At the PBEsol on HSE06 geometries level, B on Si's site next to interstitial O in 4H-SiC [P63mc] (4H polytype, charge 0, spin 1/2, on the hexagonal site of Si, about C1 symmetry, nucleus: C with 1 O at 1.44 Å and 3 Si at 1.86 to 1.88 Å, 3.62 Å from the atom with the most spin) shows a ¹³C Fermi contact term a of 13.8 MHz, an axial component b of the carbon-13 hyperfine tensor (A∥ = a + 2b) of 3.59 MHz and an atomic spin population (Voronoi partitioning) of 0.026 electrons.